First-principles data

r2SCAN+rVV10 on rescaled r2SCAN geometries gives O at a vacancy trap on the C sublattice of C1 N1 Ti2 (I4₁/amd) (O with 6 NN Ti, one host atom moved: N_N → N_C) (remark: not checked against measurements; the lowest interstitial has a host atom off its site, which may take a high barrier to reach; in the undisturbed crystal it would dissolve less, bind to vacancies much more strongly and perhaps move faster; the lone vacancy reconstructs, with one N atom moved from its own site to a site of C) a binding energy of interstitial O to the vacancy (positive if they attract, without zero-point energy) of 5.76 eV and a binding energy of interstitial O to the vacancy (positive if they attract, with zero-point energy from r2SCAN) of 5.77 eV.
PBEsol on rescaled r2SCAN geometries gives O trapped at a vacancy of N in V2N (P-31m) (the lowest of the inequivalent N sites, O next to 6 V) (remark: not checked against measurements; includes the vacancy's move to another kind of site) a binding energy of interstitial O to the vacancy (positive if they attract, without zero-point energy) of 2.05 eV and a binding energy of interstitial O to the vacancy (positive if they attract, with zero-point energy from r2SCAN) of 2.05 eV.